First-principles data

Within r²SCAN, a neutral P vacancy (V_P) (site 1 of 3) in GaIn5P6 [C2] (36-atom cell) (remark: doubtful: the moment doesn't fit the electron count, so bands are partly filled on this k-mesh) is found to have a net spin moment of the cell of 0.833 μB and a largest spin moment on one atom of 0.058 μB.
Within HISS, a (100)-oriented Al2As3In3P2 surface [Imm2] (6.2 Å film) is found to have an ionization energy of 5.8 eV.